DFT results

We ran r²SCAN+D3 on rock-salt cadmium oxide and found that its formation energy is -1.29 eV/atom. Measurements on it find a formation enthalpy of -61.7 kcal/mol (monteponite, 298 K).